First-principles data

formula, case, theory, remark, molecular adsorption energy (negative if bound) [eV]
amorphous SiO2 with 4.1 OH per nm², "(1-ethyl-1,4-cyclohexadiene)(ethylbenzene)ruthenium adsorbed on a full inhibitor layer of acetic acid (bound by AcOH + OH* → C2H3O2* + H2O; 3.4 per nm²), 1.45 nm² cell", HSE06-D3(BJ)//r²SCAN+rVV10, not checked against measurements; one patch of a glass that a learned potential made; the slab has a lower form, -0.85